rVV10 run on CoSb2F12 (P-1) finished: average volume per atom = 13 Å³ per atom
r²SCAN run on GaAl3Cu8Y2 (P-4m2) finished: average volume per atom = 15 Å³ per atom
GGA-PBEsol run on SrCa5SSe3Te2 (Cm) finished: average volume per atom = 28 Å³ per atom
GGA-PBEsol run on Ni3W (P6_3/mmc) finished: average volume per atom = 12 Å³ per atom
r2SCAN+SOC run on CdZn2O3 (Cmc2_1) finished: average volume per atom = 13 Å³ per atom
PET-OMat-S (machine-learned potential) run on In3Y2Ce (P4/mmm) finished: average volume per atom = 27 Å³ per atom
GGA-PBEsol run on MoCo2Si3 (R3m) finished: average volume per atom = 13 Å³ per atom
PET-MAD-S 1.6 (machine-learned potential) run on ZnCdHg6Te8 (Pm) finished: average volume per atom = 35 Å³ per atom